First-principles data

[r2SCAN, against HSE06's band edges] monoclinic Ti3Sr2O8 (#12), Hg incorporated on the Ti sublattice (HgTi): EA − EV = 1.41 eV, deepest defect energy level (above the VBM or below the CBM, whichever is closer) = 1.58 eV
[r2SCAN, against HSE06's band edges] chalcopyrite CuBSe2, Si incorporated on the Se sublattice (SiSe): EA − EV = 1.09 eV, deepest defect energy level (above the VBM or below the CBM, whichever is closer) = 1.09 eV
[r2SCAN, against HSE06's band edges] monoclinic LaYO4 (#8), Cd incorporated on the Y sublattice (CdY): EA − EV = 1.35 eV, deepest defect energy level (above the VBM or below the CBM, whichever is closer) = 1.35 eV
[a hydrogen-like model (on r2SCAN's band mass)] skutterudite cobalt triarsenide, Cl at an interstitial site (Cl(i)) (remark: a hydrogen-like estimate): EA − EV = 0.00 eV, deepest defect energy level (above the VBM or below the CBM, whichever is closer) = 0.00 eV
[r2SCAN, against HSE06's band edges] tetragonal HgCuAgSiSe4 (#82), N incorporated on the Se sublattice (NSe): EA − EV = 0.05 eV, deepest defect energy level (above the VBM or below the CBM, whichever is closer) = 0.05 eV
[a hydrogen-like model (on r2SCAN+rVV10's band mass)] hexagonal ZnTe (zinc telluride) (#181), Ag incorporated on the Zn sublattice (AgZn) (remark: a hydrogen-like estimate): EA − EV = 0.02 eV, deepest defect energy level (above the VBM or below the CBM, whichever is closer) = 0.02 eV
[a hydrogen-like model (on r2SCAN's band mass)] chalcopyrite magnesium germanium diarsenide, Al incorporated on the Ge sublattice (AlGe) (remark: a hydrogen-like estimate): EA − EV = 0.03 eV, deepest defect energy level (above the VBM or below the CBM, whichever is closer) = 0.03 eV
[a hydrogen-like model (on r2SCAN+rVV10's band mass)] cubic AlIn7As8 (#216), Li incorporated on the In sublattice (LiIn) (remark: a hydrogen-like estimate): EA − EV = 0.04 eV, deepest defect energy level (above the VBM or below the CBM, whichever is closer) = 0.14 eV
[r2SCAN, against HSE06's band edges] orthorhombic Sn3Ti2O10 (#35), Sc incorporated on the Ti sublattice (ScTi): EA − EV = 0.59 eV, deepest defect energy level (above the VBM or below the CBM, whichever is closer) = 0.59 eV
[r2SCAN+rVV10, against HSE06's band edges] tetragonal ZnMgSe2 (#115), Na incorporated on the Mg sublattice (NaMg): EA − EV = 0.74 eV, deepest defect energy level (above the VBM or below the CBM, whichever is closer) = 0.74 eV
[r2SCAN, against HSE06's band edges] orthorhombic Ca3GeH2 (#63), Na incorporated on the Ca sublattice (NaCa): EA − EV = 0.17 eV, deepest defect energy level (above the VBM or below the CBM, whichever is closer) = 0.17 eV
[r2SCAN+rVV10, against HSE06's band edges] orthorhombic Sr5Sb2O2 (#46), Sn incorporated on the Sb sublattice (SnSb): EA − EV = 0.78 eV, deepest defect energy level (above the VBM or below the CBM, whichever is closer) = 0.78 eV
[a hydrogen-like model (on r2SCAN's band mass)] orthorhombic ZnSnN2 (Pna21), Li on Zn's site (remark: a hydrogen-like estimate): EA − EV = 0.05 eV, deepest defect energy level (above the VBM or below the CBM, whichever is closer) = 0.05 eV
[r2SCAN, against HSE06's band edges] orthorhombic Zn2SiO4 (zinc orthosilicate) (#61), In incorporated on the Si sublattice (InSi): EA − EV = 1.78 eV, deepest defect energy level (above the VBM or below the CBM, whichever is closer) = 1.78 eV
[a hydrogen-like model (on r2SCAN+rVV10's band mass)] orthorhombic Ba3SiO (#62), P incorporated on the O sublattice (PO) (remark: a hydrogen-like estimate): EA − EV = 0.01 eV, deepest defect energy level (above the VBM or below the CBM, whichever is closer) = 0.01 eV
[a hydrogen-like model (on r2SCAN+rVV10's band mass)] In2SbAs (P-4m2), Ge on As's site (remark: a hydrogen-like estimate): EA − EV = 0.04 eV, deepest defect energy level (above the VBM or below the CBM, whichever is closer) = 0.04 eV
[r2SCAN, against HSE06's band edges] TiSnO4 (Cmmm), Ni on Ti's site: EA − EV = 1.42 eV, deepest defect energy level (above the VBM or below the CBM, whichever is closer) = 1.68 eV
[a hydrogen-like model (on r2SCAN+rVV10's band mass)] Sb2Te3 (C2/m), interstitial Br (remark: a hydrogen-like estimate): EA − EV = 0.00 eV, deepest defect energy level (above the VBM or below the CBM, whichever is closer) = 0.00 eV
[r2SCAN, against HSE06's band edges] chalcopyrite zinc germanium diphosphide (#122), Sn incorporated on the P sublattice (SnP): EA − EV = 0.93 eV, deepest defect energy level (above the VBM or below the CBM, whichever is closer) = 0.93 eV, photon energy ħω_max at the maximum of the defect emission band = 0.78 eV, classical capture barrier height in the configuration coordinate diagram = 0.85 eV
[r2SCAN, against HSE06's band edges] rhombohedral AlGaAsP (#160), Au incorporated on the Al sublattice (AuAl): EA − EV = 0.80 eV, deepest defect energy level (above the VBM or below the CBM, whichever is closer) = 0.80 eV
[r2SCAN+rVV10, against HSE06's band edges] monoclinic Zn2CdSe3 (#9), Ag incorporated on the Zn sublattice (AgZn): EA − EV = 0.69 eV, deepest defect energy level (above the VBM or below the CBM, whichever is closer) = 0.69 eV, photon energy ħω_max at the maximum of the defect emission band = 1.22 eV, classical capture barrier height in the configuration coordinate diagram = 2.18 eV
[r2SCAN, against HSE06's band edges] monoclinic Sn3GeO5 (#4), Li incorporated on the Sn sublattice (LiSn): EA − EV = 0.16 eV, deepest defect energy level (above the VBM or below the CBM, whichever is closer) = 0.16 eV
[r2SCAN+rVV10, against HSE06's band edges] tetragonal ZnAg2GeTe4 (#82), Mn incorporated on the Ge sublattice (MnGe): EA − EV = 0.09 eV, deepest defect energy level (above the VBM or below the CBM, whichever is closer) = 0.23 eV, photon energy ħω_max at the maximum of the defect emission band = 0.62 eV, classical capture barrier height in the configuration coordinate diagram = 1.97 eV
[r2SCAN+rVV10, against HSE06's band edges] monoclinic CdAg2SiSe3S (#8), P incorporated on the S sublattice (PS): EA − EV = 0.81 eV, deepest defect energy level (above the VBM or below the CBM, whichever is closer) = 0.70 eV
[r2SCAN, against HSE06's band edges] zinc-blende ZnSe (F-43m), interstitial O: EA − EV = 1.54 eV, deepest defect energy level (above the VBM or below the CBM, whichever is closer) = 0.88 eV
[r2SCAN+rVV10, against HSE06's band edges] InGa2As3 (Cc), Fe on Ga's site: EA − EV = 0.64 eV, deepest defect energy level (above the VBM or below the CBM, whichever is closer) = 0.37 eV
[r2SCAN+rVV10, against HSE06's band edges] tetragonal ZnMgTe2 (#115), Au incorporated on the Zn sublattice (AuZn): EA − EV = 0.88 eV, deepest defect energy level (above the VBM or below the CBM, whichever is closer) = 0.88 eV
[r2SCAN+rVV10, against HSE06's band edges] β-InSe (P63/mmc), Pt on In's site: EA − EV = 0.70 eV, deepest defect energy level (above the VBM or below the CBM, whichever is closer) = 0.50 eV, photon energy ħω_max at the maximum of the defect emission band = 0.39 eV, classical capture barrier height in the configuration coordinate diagram = 0.12 eV
[a hydrogen-like model (on r2SCAN+rVV10's band mass)] orthorhombic GeS (Pnma), P on S's site (remark: a hydrogen-like estimate): EA − EV = 0.05 eV, deepest defect energy level (above the VBM or below the CBM, whichever is closer) = 0.05 eV
[r2SCAN, against HSE06's band edges] tetragonal ZnCdS2 (#115), Na incorporated on the Cd sublattice (NaCd): EA − EV = 0.45 eV, deepest defect energy level (above the VBM or below the CBM, whichever is closer) = 0.45 eV
[r2SCAN+rVV10, against HSE06's band edges] trigonal Mg5Te4Se (#156), As incorporated on the Se sublattice (AsSe): EA − EV = 1.02 eV, deepest defect energy level (above the VBM or below the CBM, whichever is closer) = 1.02 eV
[a hydrogen-like model (on r2SCAN+rVV10's band mass)] Ge2TeSe (Pm), interstitial O (remark: a hydrogen-like estimate): EA − EV = 0.00 eV, deepest defect energy level (above the VBM or below the CBM, whichever is closer) = 0.00 eV